{"formula": "a-Si₂₃C₄₆N₁₄H₁₇ (density 1.939 g/cm³)", "xc": "r²SCAN+rVV10", "remark": "a learned potential made the glass", "elastic modulus (E) [GPa]": 109.369, "mean coordination number": 3.262, "bond length (mean) [Å]": 1.697, "formation energy per atom [eV/atom]": 0.074, "hydrostatic pressure P [GPa]": -2.603}
{"formula": "a-Si₅₁N₃₈H₁₁ (density 2.671 g/cm³)", "xc": "r²SCAN+rVV10", "remark": "a learned potential made the glass", "elastic modulus (E) [GPa]": 179.874, "bond length (mean) [Å]": 1.910, "formation energy per atom [eV/atom]": -0.602, "hydrostatic pressure P [GPa]": -0.716}